Computed values

Task: estimate the r²SCAN+rVV10 result for an unsupported (100) nanosheet comprising 6 cationic layers of m-ZrO2 (P21/c) (at +1.5% biaxial strain, bare) (remark: this method missed its lab check).
Answer: change from the bulk in the spacing between cation layers 1 and 2 (counted from the surface, mean of both faces) -2.3 %, change from the bulk in the spacing between cation layers 2 and 3 (counted from the surface, mean of both faces) 0.2 % and change from the bulk in the spacing between cation layers 3 and 4 (counted from the surface, mean of both faces) -0.3 %

Q: What does r²SCAN+rVV10 give for a vacuum-separated HfO2 (111) slab containing 5 cation planes and constructed from the cubic structure (space group Fm-3m) (with 2 H2O taken up on each face per 44 Å² cell) (remark: not checked against measurements; the film left that phase as it relaxed, and what it became depends on the search)?
A: The change from the bulk in the spacing between cation layers 1 and 2 (counted from the surface, mean of both faces) is 7.4 % and the change from the bulk in the spacing between cation layers 2 and 3 (counted from the surface, mean of both faces) is 5.1 %.

Task: estimate the r²SCAN+rVV10 result for a free-standing (011) film of 8 cation layers cut from polar orthorhombic (Pca21) Hf0.5Zr0.5O2 (polar axis c, Hf and Zr in alternate planes, with 1 HF taken up on each face per 37 Å² cell) (remark: not checked against measurements; it may have no barrier to the lower form; only metastable).
Answer: change from the bulk in the spacing between cation layers 1 and 2 (counted from the polarization's positive face) -17.3 %, change from the bulk in the spacing between cation layers 2 and 3 (counted from the polarization's positive face) 10.1 %, change from the bulk in the spacing between cation layers 3 and 4 (counted from the polarization's positive face) -3.4 %, change from the bulk in the spacing between cation layers 4 and 5 (counted from the polarization's positive face) 6.1 %, change from the bulk in the spacing between cation layers 5 and 6 (counted from the polarization's positive face) -5.9 % and change from the bulk in the spacing between cation layers 6 and 7 (counted from the polarization's positive face) 8.2 %